r²SCAN gives an O atom (neighbours Zn at 2.02 Å (which has 3 O), In at 2.14 Å (5 O), In at 2.26 Å (5 O), In at 2.30 Å (6 O); 2.39 Å from the defect) at an O vacancy holding one H (charge +1; as H on metal; the missing O was bonded to 1 In and 2 Zn; nearest metals Zn at 1.5 Å, Zn at 1.6 Å, In at 2.5 Å, Ga at 2.9 Å and Zn at 3.4 Å) in low-density amorphous InGaZnO4 (5.53 g/cm³) (remark: not checked against measurements; a learned potential made the glass; without the cell's charged background, about 0.2 eV higher per unit of positive charge; with the core hole its sign may differ) an initial-state contribution to the O 1s binding energy shift from the average over O atoms in the defect-free film of 0.10 eV and an O 1s binding energy shift without final-state effects, relative to the same atom in the absence of the defect of 0.67 eV.